Calculated properties

V$_{\mathrm{Cu}}^{0}$ in YCuSi (P4/nmm, No. 129) (24-atom supercell, elemental reference states) was studied in optPBE-vdW (remark: doubtful: it includes the strain energy of another functional's geometry), where its formation energy equals 0.93 eV.

A (001)-oriented surface of wolframite-type magnesium molybdate (P2/c, No. 13) (4.9 Å slab) was studied in TM, where its ionization energy equals 7.69 eV.

V$_3$Pt$_4$Ni (Pmmm, No. 47) was studied in DFT-HSE06, where its density of states within about 0.4 eV of the Fermi level equals 0.640 states/eV per atom.

Within PBEsol+D3(BJ), chalcopyrite cadmium germanium arsenide (remark: doubtful: the k-points may have missed a band edge, or a crossing of bands) is found to have a calculated widest gap near the Fermi level of 0.247 eV and a calculated gap between filled and empty levels of 0.247 eV. Measurements on CdGeAs2 (I-42d) find a band gap of 0.53 eV.